First-principles data

formula; symmetry; system; method; result
YNbSn; P4/nmm; -; DFT-PBEsol; ρλ figure of merit for c-axis transport 12.64 10⁻¹⁶ Ω m²
HfTa2CN2; I4mm; -; DFT (r2SCAN); ρλ figure of merit for c-axis transport 96.04 10⁻¹⁶ Ω m²
LaAu2Si2; I4/mmm; -; DFT (r2SCAN); ρλ figure of merit for c-axis transport 21.04 10⁻¹⁶ Ω m²
NbRhNi; I4mm; -; DFT-PBEsol; ρλ figure of merit for c-axis transport 15.99 10⁻¹⁶ Ω m²
AgLaCuGa2; I-4m2; -; DFT (r2SCAN); ρλ figure of merit for c-axis transport 9.277 10⁻¹⁶ Ω m²
Zn2GaAl2; P-3m1; -; DFT-PBEsol; ρλ figure of merit for c-axis transport 6.143 10⁻¹⁶ Ω m²
BaMgZn; P4/nmm; -; DFT-PBEsol; "ρλ figure of merit for c-axis transport 60.46 10⁻¹⁶ Ω m²; Poisson's ratio (Voigt–Reuss–Hill average) 0.310; polycrystalline longitudinal sound velocity 2.768 km s⁻¹; speed of sound (shear waves, polycrystal) 1.452 km s⁻¹; Debye temperature ΘD from the average sound velocity 155.7 K"
CaCu2Sn; R-3m; lattice fixed to that of CaPd2Sn; DFT (r2SCAN); ρλ figure of merit for c-axis transport 62.80 10⁻¹⁶ Ω m²
SrCaCu2Si2; P4mm; -; DFT (r2SCAN); ρλ figure of merit for c-axis transport 91.18 10⁻¹⁶ Ω m²
Ti3MoCu2; P-3m1; -; DFT (r2SCAN); ρλ figure of merit for c-axis transport 9.938 10⁻¹⁶ Ω m²
La3AuIn2; P4/mmm; -; DFT (r2SCAN); ρλ figure of merit for c-axis transport 13.94 10⁻¹⁶ Ω m²
LuLaC2; R-3m; -; DFT (r2SCAN); ρλ figure of merit for c-axis transport 7.298 10⁻¹⁶ Ω m²
CaIrGa3; I4mm; -; DFT (r2SCAN); ρλ figure of merit for c-axis transport 13.89 10⁻¹⁶ Ω m²
LaIrZn; P-6m2; -; DFT (r2SCAN); ρλ figure of merit for c-axis transport 31.49 10⁻¹⁶ Ω m²
CaAu2Ga3; P6/mmm; -; DFT-PBEsol; ρλ figure of merit for c-axis transport 11.93 10⁻¹⁶ Ω m²
SrZn2; I41/amd; -; DFT (r2SCAN); ρλ figure of merit for c-axis transport 15.54 10⁻¹⁶ Ω m²
ScSbTe; P4/nmm; -; DFT-PBEsol; ρλ figure of merit for c-axis transport 53.22 10⁻¹⁶ Ω m²
AgInSn; I4mm; -; DFT-PBEsol; "ρλ figure of merit for c-axis transport 9.385 10⁻¹⁶ Ω m²; Poisson's ratio (Voigt–Reuss–Hill average) 0.452; polycrystalline longitudinal sound velocity 2.913 km s⁻¹; speed of sound (shear waves, polycrystal) 0.865 km s⁻¹; Debye temperature ΘD from the average sound velocity 104.4 K"
Mo4VRu; P4/mmm; lattice fixed to that of Nb4VRu; DFT (r2SCAN); ρλ figure of merit for c-axis transport 17.32 10⁻¹⁶ Ω m²
LaPt2As2; I4/mmm; -; DFT (r2SCAN); ρλ figure of merit for c-axis transport 18.34 10⁻¹⁶ Ω m²
Mg2GeSn; I4/mmm; -; DFT (r2SCAN); ρλ figure of merit for c-axis transport 10.88 10⁻¹⁶ Ω m²
Ru3LiSi2; P4/mmm; lattice fixed to that of Ru3ZnSi2; DFT (r2SCAN); ρλ figure of merit for c-axis transport 17.47 10⁻¹⁶ Ω m²
Cu2Sn3; P-3m1; -; DFT-PBEsol; ρλ figure of merit for c-axis transport 6.591 10⁻¹⁶ Ω m²
Mo4CoP; I422; -; DFT (r2SCAN); ρλ figure of merit for c-axis transport 15.65 10⁻¹⁶ Ω m²
MoAl4; I4/m; -; DFT-PBEsol; ρλ figure of merit for c-axis transport 23.43 10⁻¹⁶ Ω m²
V2Cu2C; R-3m; lattice fixed to that of V2Pd2C; DFT-PBEsol; ρλ figure of merit for c-axis transport 12.94 10⁻¹⁶ Ω m²
Ba4SnP; P4/mmm; lattice fixed to that of Sr4SnP; DFT (r2SCAN); ρλ figure of merit for c-axis transport 33.06 10⁻¹⁶ Ω m²
Sc2RuPd; P4/mmm; lattice fixed to that of Sc2RuNi; DFT-PBEsol; ρλ figure of merit for c-axis transport 14.14 10⁻¹⁶ Ω m²
Hf2SiP3; P-4m2; -; DFT-PBEsol; ρλ figure of merit for c-axis transport 73.16 10⁻¹⁶ Ω m²
Ag3Te2; P4mm; -; DFT (r2SCAN); ρλ figure of merit for c-axis transport 31.69 10⁻¹⁶ Ω m²
Hf3RuGa2; P4/mmm; -; DFT (r2SCAN); ρλ figure of merit for c-axis transport 17.24 10⁻¹⁶ Ω m²
LaSiGe; P6/mmm; -; DFT-PBEsol; ρλ figure of merit for c-axis transport 14.40 10⁻¹⁶ Ω m²